We ran DFT-r2SCAN on Li4Pt5O12 (space group P2/m) and found that its magnetization M is 0.00 μ_B/atom.

When Li5Co3Mn2O10 (space group C2) is calculated with DFT-r2SCAN, the largest site-resolved magnetic moment is 2.59 μ_B, the magnetisation μ0M is 0.00 T and the min(E_non-FM) − EFM is -8 meV per magnetic atom.

When monoclinic NbTe3 (space group No. 11) is calculated with rev-vdW-DF2, the calculated VBM–CBM gap is 0.00 eV.

We ran DFT-r2SCAN on orthorhombic V2FeNiP2 (space group No. 26) and found that its largest site-resolved magnetic moment is 1.10 μ_B, its magnetisation μ0M is 0.00 T, its absolute spin polarisation at the Fermi level is 0.0 % and its min(E_non-FM) − EFM is -10 meV per magnetic atom.

We ran DFT-r2SCAN on Li2Sb (space group P-62c) and found that its formation energy is -0.67 eV atom⁻¹.

When Mn3Fe2Se6 (space group P-3m1) is calculated with DFT-r2SCAN, the ρ is 5.13 g cm⁻³ and the cohesion energy is 3.76 eV atom⁻¹.

We ran DFT-r2SCAN on monoclinic CoNiAlSi (space group No. 4) and found that its formation energy is -0.55 eV atom⁻¹.

When Li2GeO3 (space group C2/c) is calculated with DFT-r2SCAN, the magnetization M is 0.00 μ_B/atom.